First-principles data

1. Ba₂NF (Fd3̄m, #227): r²SCAN first-neighbor distance r(Ba–N) 2.76 Å, first-neighbor distance r(Ba–F) 2.92 Å